Simulation summary

When the reaction [C5H7O2]* + Hf(MeCp)2Me(OMe) → Me* + [C5H7O2]Hf(MeCp)2(OMe) (Hf(MeCp)2Me(OMe) = methoxo(methyl)bis(methylcyclopentadienyl)hafnium) at a full inhibitor layer of acetylacetone (enol) (bound by Hacac + NH2* → C5H7O2* + NH3; 3.4 per nm²), less one molecule per cell, on amorphous Si3N4 with 4.3 NH2 and 4.3 NH per nm² (1.16 nm² cell) is calculated with r2SCAN+rVV10 (remark: not checked against measurements; its edge-sharing tetrahedra may be unusually reactive; one patch of a glass that a learned potential made; the slab has a lower form), the E(adsorbed products) − E(separated reactants) is -1.69 eV and the reaction energy to the fully separated products, referenced to the separated reactants is -0.69 eV.
When cleavage of CH<sub>3</sub>OH* into CH<sub>3</sub>* and OH* on IrSi(011) terminated by Si (axis convention b < a < c) is calculated with rev-vdW-DF2 (remark: not checked against measurements), the ΔE<sub>r</sub> (each adsorbed species calculated separately) is -1.69 eV.
When the reaction Ti(N(CH3)2)2Cl* + AlH(CH3)2Cl* → Ti(N(CH3)2)2(CH3)Cl* + AlH(CH3)Cl* on Al-terminated γ-TiAl(110) is calculated with rev-vdW-DF2 (remark: this method puts whole depositions too far uphill; a bond is so stretched that an adsorbate may be little more than its pieces), the ΔE<sub>r</sub> (each adsorbed species calculated separately) is 0.00 eV.
When COOH* → CO<sub>2</sub>* + H* on Rh(211) is calculated with RPBE//rev-vdW-DF2 (remark: not checked against measurements), the ΔE<sub>r</sub> (each adsorbed species calculated separately) is 0.27 eV.
We ran rev-vdW-DF2 on the step in which adsorbed NH<sub>2</sub> and adsorbed O react to give adsorbed NH and adsorbed OH on Ni/Si-terminated NiSi(111) (remark: not checked against measurements) and found that its ΔE<sub>r</sub> (each adsorbed species calculated separately) is 0.30 eV.
When the step in which adsorbed NH<sub>3</sub> and adsorbed F react to give adsorbed NH<sub>2</sub> and adsorbed HF on Al/Ir-terminated IrAl(110) is calculated with rev-vdW-DF2 (remark: not checked against measurements), the ΔE<sub>r</sub> (each adsorbed species calculated separately) is 0.77 eV.
When the reaction [C6H5N]H* + HfCl4 → [C6H5N]HfCl3* + HCl at a full inhibitor layer of aniline (bound by aniline → C6H6N* + H*; 1.4 per nm²), less one molecule per cell, on dried a-SiO<sub>2</sub> with strained, exposed Si sites and 1.4 free OH/nm² (1.45 nm² cell) is calculated with r2SCAN+rVV10 (remark: not checked against measurements; one patch of a glass that a learned potential made; the slab has a lower form), the E(adsorbed products) − E(separated reactants) is -0.05 eV and the reaction energy to the fully separated products, referenced to the separated reactants is 0.38 eV.
When CH<sub>2</sub>OH(ads) → HCHO(ads) + H(ads) on Si-terminated Mo<sub>5</sub>Si<sub>3</sub>(110) is calculated with RPBE//rev-vdW-DF2 (remark: not checked against measurements), the ΔE<sub>r</sub> (each adsorbed species calculated separately) is -0.83 eV.
We ran optB88-vdW//rev-vdW-DF2 on the reaction Mo((CH3)3CN)2Cl2* + H* → Mo((CH3)3CN)2Cl* + HCl* on Mo(110) (remark: this method puts whole depositions too far uphill) and found that its ΔE<sub>r</sub> (each adsorbed species calculated separately) is 2.37 eV.
We ran RPBE//rev-vdW-DF2 on Al(CH<sub>3</sub>)ClF(ads) → Al(CH<sub>3</sub>)F(ads) + Cl(ads) on Al-terminated Al<sub>3</sub>Ta(110) (remark: this method puts whole depositions too far uphill) and found that its ΔE<sub>r</sub> (each adsorbed species calculated separately) is 0.42 eV.
We ran HSE06-D3(BJ)//r2SCAN+rVV10 on the reaction P (adatom) + As (top layer) → P (top layer) + As (adatom) (an adatom's exchange into the top layer) on bare InAs(110) (1.57 nm² cell) (remark: not checked against measurements) and found that its reaction energy ΔE is 0.03 eV.
We ran optB88-vdW//rev-vdW-DF2 on SiC* → C* + Si* on Al/Rh-terminated RhAl(110) (remark: not checked against measurements) and found that its ΔE<sub>r</sub> (each adsorbed species calculated separately) is 0.36 eV.
When the reaction Si3H8(g) → Si3H7* + H* (dissociative adsorption) at neighbouring atoms of two dimers in one row (bare Si and bare Si) on 2×1 reconstruction of the clean Si(001) surface (2.36 nm² cell) is calculated with HSE06-D3(BJ)//r2SCAN+rVV10 (remark: not checked against measurements; other bonds change too), the reaction energy from separated reactants to product is -3.91 eV.
We ran r2SCAN+rVV10 on the etch step *RuF3 + *F → RuF4(g) (the Ru is an adatom, and takes F from the terrace) on Ru(0001) with 8.9×10¹⁴ F/cm² on its terrace (1.01 nm² cell) (remark: not checked against measurements; the path was followed in a higher electronic state) and found that its surface reaction energy before product desorption is -0.69 eV.
We ran optB88-vdW//r2SCAN+rVV10 on the reaction C3H9Si* + H2 → C3H10Si + H* at a full inhibitor layer of (dimethylamino)trimethylsilane (bound by SiMe3(NMe2) + H* → SiC3H9* + C2H7N; 2.7 per nm²) on amorphous WO<sub>3</sub> slab with a surface OH density of 4.1 per nm², modeling the native oxide on tungsten (1.46 nm² cell) (remark: r2SCAN+rVV10 missed its lab check on layers' densities and losses; one patch of a glass that a learned potential made) and found that its E(adsorbed products) − E(separated reactants) is 1.15 eV, its reaction energy to the fully separated products, referenced to the separated reactants is 1.70 eV and its energy required to desorb the gaseous product is 0.55 eV.
When the reaction Ta(NMe2)5 → Ta(NMe2)4* + NMe2* (with further changes of bonds; Ta(NMe2)5 = pentakis(dimethylamido)tantalum) on OH-covered Cu<sub>2</sub>O(100) (5.6 bridging OH per nm²), a model for native Cu oxide (1.43 nm² cell) is calculated with optB88-vdW//r2SCAN+rVV10 (remark: not checked against measurements; other bonds change too), the ΔE<sub>rxn</sub> (separated reactants → adsorbed products, surface annealed) is -2.02 eV.
When the reaction Si3H8* + Br* → SiH3SiH2SiH2* + HBr* on Si-terminated TaSi2(10-12) is calculated with r2SCAN+rVV10//rev-vdW-DF2 (remark: not checked against measurements), the ΔE<sub>r</sub> (each adsorbed species calculated separately) is 0.62 eV.
We ran r2SCAN+rVV10 on the reaction B-N + H2 → B-H + H-N of one molecule with one B-N bond in sp²-hybridized amorphous BN (lowest found in a search over such bonds) (remark: this method missed its lab check on reaction energies; the glass is a bond-switching model) and found that its reaction energy ΔE referenced to the isolated molecule and the bare glass, negative if favorable is -2.57 eV.
We ran RPBE//r2SCAN+rVV10 on the etch step *WOF3 + *F → WOF4(g) (the W is an adatom, and takes F from the terrace) on W(110) with 8.0×10¹⁴ F/cm² on its terrace (1.13 nm² cell) (remark: not checked against measurements) and found that its overall reaction energy to the desorbed products is 1.34 eV, its surface reaction energy before product desorption is 0.85 eV and its ΔE<sub>des</sub> of the gaseous product is 0.49 eV.
When the reaction CH2NCH2* → CH2NCH* + H* on Al/Co-terminated CoAl(110) is calculated with RPBE//rev-vdW-DF2 (remark: not checked against measurements), the ΔE<sub>r</sub> (each adsorbed species calculated separately) is -0.14 eV.
We ran RPBE//rev-vdW-DF2 on Ta(NH)F<sub>2</sub>(ads) → Ta(NH)F(ads) + F(ads) on ε-TaN(10-11) (N termination) (remark: this method puts whole depositions too far uphill) and found that its ΔE<sub>r</sub> (each adsorbed species calculated separately) is -0.37 eV.
When Hf(NH)Br<sub>2</sub>* dissociation to Hf(NH)Br* + Br* on the HfN(100) surface exposing both Hf and N is calculated with r2SCAN+rVV10//rev-vdW-DF2 (remark: this method puts whole depositions too far uphill; the program warned about an electronic state), the ΔE<sub>r</sub> (each adsorbed species calculated separately) is -0.16 eV.
When dissociation of adsorbed Ti(CH<sub>3</sub>)Cl<sub>3</sub> into Ti(CH<sub>2</sub>)Cl<sub>3</sub>* and H* on Si-terminated C54 TiSi<sub>2</sub>(111) is calculated with rev-vdW-DF2 (remark: this method puts whole depositions too far uphill), the ΔE<sub>r</sub> (each adsorbed species calculated separately) is 0.13 eV.
When CH<sub>2</sub>NH<sub>2</sub>* dissociation to CH<sub>2</sub>* and NH<sub>2</sub>* on the silicon-terminated hexagonal MoSi<sub>2</sub>(10-11) surface is calculated with r2SCAN+rVV10//rev-vdW-DF2 (remark: not checked against measurements; the surface itself rearranges), the ΔE<sub>r</sub> (each adsorbed species calculated separately) is -1.26 eV.